DFT results

Compound, Symmetry, System, Theory, Remark, Result
HfO2 (hafnium(IV) oxide), "Pca21, #29", "(100) face, polar orthorhombic structure, axes b < c < a, 15.7 Å slab, cut between atomic planes 0.17 Å apart, with O outermost on both sides, reconstructed in a cell of 7.13 × 7.13 Å, on one of the slab's two faces, for the O atom 0.01 Å below the outermost atom", r2SCAN meta-GGA, may depend on the slab's thickness; not fully relaxed, q_Bader -1.27 e; shortest O-Hf interatomic distance 1.988 Å
α-cristobalite SiO2(101) with 4.9 single silanols per nm², -, "band of the Mo-C stretch of CH2 bonded to C and Mo (one mode per cell) at the reacting site after the step O-MoCl4* + AlEt3 → O-MoEtCl3* + AlEt2Cl (earlier: MoCl5 binds at O-H and loses Cl as HCl), 1.6 nm² cell", r²SCAN+rVV10, the product may have lower forms, mean internuclear distance r of the bonds taking part in the stretch 2.099 Å; Cartesian spring constant between the bonded atoms along the internuclear axis 9.5 eV/Å²